DFT results

PBEsol run on TiAu4 (space group C2/m, #12) finished: mean density of states in a window of roughly ±0.4 eV centred on EF = 0.713 states/eV per atom
r2SCAN run on (11-20)-oriented TaCoNiSi3 surface (space group R3m, #160), 5.8 Å thick finished: surface energy σ = 2.1 J/m²